{"compound": "Zr3OsB4", "space_group": "Pmmm", "method": "r2SCAN, at 300 K with vibrations", "volume at 300 K with vibrations by r2SCAN [Å³ per atom]": 12.23}
{"compound": "NbSn2", "space_group": "C2/m, #12", "system": "no spin", "method": "r²SCAN", "density [g/cm³]": 8.03, "cohesive energy [eV/atom]": 4.38, "states at Fermi level [per eV per atom]": 0.531, "measured": "NbSn2 (Fddd): density = 8.08 g/cm³"}
{"compound": "BaMnO5Ta", "space_group": "P-1, #2", "method": "r2SCAN+U", "density [g/cm³]": 6.87, "energy above competing phases [meV/atom]": 18}
{"compound": "Cs8TeSe3", "space_group": "Pm-3m", "method": "diffusion Monte Carlo on cohesion (with LDA's fixed nodes, against r2SCAN)", "correction by diffusion Monte Carlo to the cohesive energy [eV per atom]": 0.17}
{"compound": "Ga2V4S7", "space_group": "R3m", "method": "r²SCAN", "magnetic moment [μB per atom]": 0.0}
{"compound": "ordered Ba0.25Sr1.75TiTcO6", "space_group": "P4/mmm, #123", "method": "HSE", "theoretical least direct gap [eV]": 2.60}
{"compound": "Gd2NbO5", "space_group": "P4mm, #99", "method": "r²SCAN", "magnetic moment [μB per atom]": 0.0}
{"compound": "MgO5SbSc", "space_group": "Cc, #9", "method": "r2SCAN+rVV10", "formation energy [eV per atom]": -2.7}
{"compound": "In2Si2Sn3", "space_group": "P1, #1", "method": "r²SCAN", "density [g/cm³]": 5.28, "energy above competing phases [meV/atom]": 64, "cohesive energy [eV/atom]": 3.35, "states at Fermi level [per eV per atom]": 0.21}
{"compound": "CaCl4CuNa", "space_group": "Pnma, #62", "method": "r²SCAN", "theoretical band gap [eV]": 3.1}
{"compound": "CoN4VW", "space_group": "Pmma, #51", "method": "r²SCAN", "largest atomic moment [μB]": 0.72, "magnetisation [T]": 0.35, "size of the spin polarisation at Fermi level [%]": 60, "lead of parallel spins over the best other order [meV per magnetic atom]": 10}
{"compound": "CoPV6", "space_group": "Pm-3, #200", "method": "r²SCAN", "shear modulus [GPa]": 104, "Young's modulus [GPa]": 268}